Computed values

r2SCAN meta-GGA gives the N_O defect in a-In-Ga-Zn-O with a cation ratio of In:Ga:Zn = 2:1:2 (O site, originally CN = 3 with r(O–Ga) = 1.82, 1.85 Å and r(O–Zn) = 1.98 Å) (remark: a learned potential made the glass; not checked against measurements, and a related check on crystals missed; the RPA puts such levels lower in energy; one site in one model) a transition level below conduction band (+1/-1) of 0.49 eV. HISS gives self-trapped holes (a peroxide at charge +2) in amorphous In-Ga-Zn oxide (In:Ga:Zn = 3:2:1) (on atoms within a few Å of an O site at the top of the valence band, originally bonded to Zn at 1.90 Å, Ga at 1.90 Å, Zn at 1.97 Å, In at 2.18 Å) (remark: a learned potential made the glass; not checked against measurements, and a related check on crystals missed; one site in one model) a transition level below conduction band (+2/0) of 1.99 eV and a transition level above valence band (+2/0) of 1.33 eV. HISS gives self-trapped holes (a peroxide at charge +2) in amorphous InGaZnO4 of low density (5.24 g/cm³) (on atoms within a few Å of an O site at the top of the valence band, originally bonded to Ga at 1.88 Å, Zn at 1.90 Å, In at 2.06 Å) (remark: a learned potential made the glass; not checked against measurements, and a related check on crystals missed; a single hole may be bound too weakly; one site in one model) a transition level below conduction band (+2/+1) of 1.84 eV, a transition level below conduction band (+1/0) of 2.14 eV, a transition level above valence band (+2/+1) of 1.38 eV and a transition level above valence band (+1/0) of 1.08 eV. HSE06 hybrid DFT predicts that O-site vacancy in 1:5 Ga:Zn amorphous oxide (cation atomic ratio) (150-atom cell, configuration 4) (remark: a learned potential made the glass; not checked against measurements; the RPA puts such levels lower in energy) has a transition level below conduction band (+2/0, between each charge's most stable site) of 0.12 eV. DD-PBE0 gives the F_O defect in a-In-Ga-Zn-O with a cation ratio of In:Ga:Zn = 4:2:3 (O site, original bond lengths 2.08 Å (Zn) and 2.11, 2.18, 2.21 Å (In)) (remark: a learned potential made the glass; not checked against measurements; one site in one model) a transition level below conduction band (+1/-1) of -0.60 eV. r2SCAN meta-GGA predicts that N on O's site in amorphous In-Ga oxide (In:Ga = 1:2) (at an O site originally bonded to Ga at 1.81 Å, Ga at 1.86 Å, In at 2.06 Å) (remark: a learned potential made the glass; not checked against measurements, and a related check on crystals missed; a single hole may be bound too weakly; one site in one model) has a transition level below conduction band (+1/0) of 1.08 eV, a transition level below conduction band (0/-1) of 0.39 eV, a transition level above valence band (+1/0) of 0.69 eV and a transition level above valence band (0/-1) of 1.38 eV. r2SCAN meta-GGA predicts that the N_O defect in a-In-Ga-Zn-O with a cation ratio of In:Ga:Zn = 10:1:1 (at the oxygen site whose three bonds to indium measured 2.01, 2.12 and 2.14 Å before defect formation) (remark: a learned potential made the glass; not checked against measurements, and a related check on crystals missed; a single hole may be bound too weakly; one site in one model) has a transition level below conduction band (+1/0) of 0.46 eV, a transition level below conduction band (0/-1) of 0.05 eV, a transition level above valence band (+1/0) of 0.58 eV and a transition level above valence band (0/-1) of 0.98 eV. r2SCAN meta-GGA gives N_O in amorphous In-Ga oxide (In:Ga = 1:5) (at the oxygen site whose three bonds to gallium measured 1.87, 1.91 and 1.92 Å before defect formation) (remark: a learned potential made the glass; not checked against measurements, and a related check on crystals missed; the RPA puts such levels lower in energy; one site in one model) a transition level below conduction band (+1/-1) of 0.49 eV. HSE06 hybrid DFT gives F on O's site in amorphous In-Ga-Zn oxide (In:Ga:Zn = 4:1:1) (at an O site originally bonded to Zn at 2.02 Å, In at 2.16 Å, In at 2.16 Å, In at 2.39 Å) (remark: a learned potential made the glass; not checked against measurements; one site in one model; in a larger cell the conduction band may take its electrons) a transition level below conduction band (+1/-1) of -0.82 eV. r2SCAN meta-GGA predicts that H_i in a-In-Ga-O (In:Ga = 1:1) (180-atom cell, configuration 4) (remark: a learned potential made the glass; not checked against measurements; the RPA puts such levels lower in energy) has a transition level below conduction band (+1/-1, between each charge's most stable site, counting only the hydride at -1) of -1.00 eV and a transition level below conduction band (+1/-1, between each charge's most stable site) of -0.44 eV. HSE06 hybrid DFT predicts that F on O's site in amorphous In-Zn oxide (In:Zn = 5:1) (at an O site originally bonded to Zn at 1.86 Å, Zn at 1.98 Å, In at 2.04 Å) (remark: a learned potential made the glass; not checked against measurements; one site in one model; the ion has left its site, so it's more like an interstitial near a neutral vacancy; includes a lasting rearrangement of the glass) has a transition level below conduction band (+1/-1) of -0.73 eV. HSE06 hybrid DFT predicts that O-site vacancy in 3:1 In:Ga amorphous oxide (cation atomic ratio) (site-averaged (5 sites), O site coordinated by 2 In + 1 Ga) (remark: a learned potential made the glass; not checked against measurements; the RPA puts such levels lower in energy; leaves out sites that trap nothing; some of its traps are shallow in r2SCAN, and may ionise in a larger cell) has a transition level below conduction band (+2/0) of -0.43 eV, a transition level below conduction band (+2/0, after any downhill hop at each charge) of -0.64 eV and a transition level below conduction band (+2/0, with both charges kept at one site) of 0.00 eV.